DFT results

[r²SCAN+D3(BJ)-ATM] AlAsInSb (space group P3m1), (11-20) facet, film thickness 10.9 Å: ionization energy = 5.20 eV
[HSEsol] GeSi2 (space group P3m1), (11-20) facet, hydrogen-terminated film, 3.9 Å thick: ionization energy = 5.55 eV